First-principles data

tetragonal PbTiO3(001) thin film (space group P4mm) with platinum (001) top and bottom electrodes shorted together, 16 cation planes thick, ending in TiO2 below and PbO above, fcc Pt strained to fit the film, abrupt single-domain model, polarized away from the top interface
functional: LDA on r²SCAN+rVV10 geometries
remark: the same calculation in HSE06 missed its lab check; a band edge is near the Fermi level in r2SCAN+rVV10, so carriers may spill into the film
n-type SBH (polarization away from the interface): 0.94 eV
φBn at the interface where P points from the film into the electrode: -0.09 eV
Φp (P pointing away from the interface): 0.65 eV
hole barrier height for polarization directed toward the interface: 1.68 eV

ferroelectric Pca2_1 Hf0.5Zr0.5O2(001) film sandwiched between W(110) electrodes under short-circuit conditions, 8 cation planes thick, ordered alloy, bcc W strained to fit the film, abrupt single-domain model, polarization counted from cubic fluorite, with Y in place of all the outermost cations and 1/2 O removed for each outermost cation at its top interface, polarized toward the top interface
functional: HSE06 band edges on the r²SCAN+rVV10 line-up
remark: this method missed its lab check
n-type SBH (polarization away from the interface): 1.83 eV
φBn at the interface where P points from the film into the electrode: 1.44 eV
Φp (P pointing away from the interface): 3.91 eV
hole barrier height for polarization directed toward the interface: 4.30 eV

ferroelectric Pca2_1 Hf0.5Zr0.5O2(001) film sandwiched between Mo(111) electrodes under short-circuit conditions, 8 cation planes thick, ordered alloy, bcc Mo strained to fit the film, abrupt single-domain model, polarization counted from cubic fluorite
functional: LDA on r²SCAN+rVV10 geometries
remark: the same calculation in HSE06 missed its lab check; the electrode is strained by up to 6.3%; an electrode reconstructed
n-type SBH (polarization away from the interface): 1.13 eV
φBn at the interface where P points from the film into the electrode: 1.84 eV
Φp (P pointing away from the interface): 2.87 eV
hole barrier height for polarization directed toward the interface: 2.16 eV

short-circuited metal-ferroelectric-metal capacitor of P4mm BaTiO3(001) with SrO-terminated SrRuO3(001) as the metal, 17 cation planes thick, ending in TiO2, cubic perovskite SrRuO3 strained to fit the film, abrupt single-domain model
functional: LDA on r²SCAN+rVV10 geometries
remark: the same calculation in HSE06 missed its lab check; a band edge may be pinned at the Fermi level
n-type SBH (polarization away from the interface): 0.78 eV
φBn at the interface where P points from the film into the electrode: 0.14 eV
Φp (P pointing away from the interface): 0.98 eV
hole barrier height for polarization directed toward the interface: 1.62 eV

orthorhombic (Pca2_1) Hf0.5Zr0.5O2(001) ferroelectric capacitor with Ti-terminated TiN(111) electrodes at zero bias, 8 cation planes thick, ordered alloy, rock-salt TiN strained to fit the film, abrupt single-domain model, polarization counted from cubic fluorite, with 1/2 O removed for each outermost cation at its top interface, polarized away from the top interface
functional: PBEsol with a finer k-mesh on r²SCAN+rVV10 geometries
remark: the same calculation in HSE06 missed its lab check; the film became distorted at an interface
n-type SBH (polarization away from the interface): 0.87 eV
φBn at the interface where P points from the film into the electrode: 0.43 eV
Φp (P pointing away from the interface): 3.14 eV
hole barrier height for polarization directed toward the interface: 3.58 eV

ferroelectric Pca2_1 Hf0.5Zr0.5O2(111) film sandwiched between Ru(0001) electrodes under short-circuit conditions, 6 cation planes thick, ordered alloy, at -2% biaxial strain, hcp Ru strained to fit the film, abrupt single-domain model, polarization counted from cubic fluorite
functional: TASK on r²SCAN+rVV10 geometries
remark: the same calculation in HSE06 missed its lab check
n-type SBH (polarization away from the interface): 2.17 eV
φBn at the interface where P points from the film into the electrode: 2.43 eV
Φp (P pointing away from the interface): 3.21 eV
hole barrier height for polarization directed toward the interface: 2.96 eV